Simulation summary

monoclinic HfO2(001) film on an amorphous SiO2 substrate, O vacancy (charge +2; 2.5 Å into the monoclinic HfO2 from the interface; nearest its centre are O at 1.8 Å, O at 2.2 Å and Hf at 2.3 Å) in a stack by PBEsol on HSE06 geometries (remark: atoms' shifts narrowly missed their lab check; one small model of the interface) -> initial-state O 1s binding energy shift due to the defect, for a single atom 1.8 Å from the defect centre 0.75 eV, initial-state O 1s binding energy shift due to the defect, for a single atom 2.2 Å from the defect centre 0.88 eV, initial-state Hf 4f binding energy shift due to the defect, for a single atom 2.3 Å from the defect centre 0.23 eV, initial-state Hf 4f binding energy shift due to the defect, for a single atom 2.4 Å from the defect centre 0.74 eV, defect-induced Hf 4f BE shift without final-state effects (one atom 2.5 Å from the defect center, lower signed value of the 2 site types there) 0.23 eV, defect-induced Hf 4f core-level binding energy shift (initial-state approximation, single atom at 2.5 Å from the defect centre, higher-valued of 2 groups there) 0.37 eV
Al2O3 on cation-terminated In0.5Ga0.5As(001), Ga dangling bond (backed by two As and one O) with Si in place of the Ga (charge +1; spin moment 1 μB; 0.5 Å into the In0.5Ga0.5As from the interface; nearest its centre are Si at 0.0 Å, O at 1.6 Å and As at 2.4 Å) in a stack by PBEsol on HSE06 geometries (remark: atoms' shifts narrowly missed their lab check; one small model of the interface; the alloy is an ordered stand-in; the defect has rebonded away from its first site) -> initial-state O 1s binding energy shift due to the defect, for a single atom 1.6 Å from the defect centre 0.93 eV, initial-state As 3d binding energy shift due to the defect, for a single atom 2.4 Å from the defect centre 0.47 eV, initial-state As 3d binding energy shift due to the defect, for a single atom 2.5 Å from the defect centre 0.52 eV, initial-state Al 2p binding energy shift due to the defect, for a single atom 3.1 Å from the defect centre 0.49 eV, initial-state O 1s binding energy shift due to the defect, for a single atom 3.5 Å from the defect centre 0.25 eV, initial-state In 3d binding energy shift due to the defect, for a single atom 3.8 Å from the defect centre 0.46 eV
SiO2 on the polar faces of 4H-SiC (model 4), regular C-C bond with added F (charge -1; 0.2 Å into the 4H-SiC from the interface at the Si face (0001) of 4H-SiC; nearest its centre are H at 0.7 Å, C at 0.9 Å and C at 1.7 Å) in a stack by PBEsol on HSE06 geometries (remark: atoms' shifts narrowly missed their lab check; one small model of the interface; the passivant doesn't stay bonded at the defect) -> initial-state O 1s binding energy shift due to the defect, for a single atom 4.8 Å from the defect centre -1.22 eV
orthorhombic Hf0.5Zr0.5O2(100) on amorphous SiO2, O vacancy with added N (charge +5; 1.0 Å into the amorphous SiO2 from the interface; nearest its centre are N at 0.0 Å, O at 1.2 Å and O at 1.3 Å) in a stack by PBEsol on HSE06 geometries (remark: atoms' shifts narrowly missed their lab check; one small model of the interface; the alloy is an ordered stand-in; includes a wider rearrangement of the stack; atoms move off their sites; the passivant doesn't stay bonded at the defect) -> initial-state O 1s binding energy shift due to the defect, for a single atom 3.4 Å from the defect centre 1.68 eV, initial-state O 1s binding energy shift due to the defect, for a single atom 3.5 Å from the defect centre 1.41 eV, initial-state Si 2p binding energy shift due to the defect, for a single atom 3.5 Å from the defect centre 0.85 eV, initial-state O 1s binding energy shift due to the defect, for a single atom 3.6 Å from the defect centre 1.41 eV
Si(001)/SiO2/HfO2 stack, O vacancy (charge 0; 0.9 Å into the amorphous SiO2 from the SiO2/HfO2 interface nearest the channel's upper face; nearest its centre are O at 2.4 Å, Hf at 2.5 Å and O at 2.5 Å) in a stack by PBEsol on HSE06 geometries (remark: atoms' shifts narrowly missed their lab check; one small model of the interface; includes a wider rearrangement of the stack; its carriers may lie in a trap of the stack's own; atoms move off their sites; a lower structure may be missing) -> initial-state O 1s BE shift due to the defect for the atom with the 3rd highest of 3 distinct values 3.1 Å from its center 0.01 eV, defect-induced initial-state O 1s binding-energy shift for one atom 3.1 Å from the defect center (2nd highest value among 3 site types at that distance) 0.10 eV, defect-induced ΔEB(O 1s) (initial state, one atom 3.1 Å from the defect center, highest of 3 distinct values there) 0.16 eV, initial-state Hf 4f binding energy shift due to the defect, for a single atom 3.1 Å from the defect centre 0.00 eV, initial-state O 1s BE shift due to the defect for the atom with the 3rd highest of 3 distinct values 3.2 Å from its center -0.20 eV, defect-induced initial-state O 1s binding-energy shift for one atom 3.2 Å from the defect center (2nd highest value among 3 site types at that distance) 0.17 eV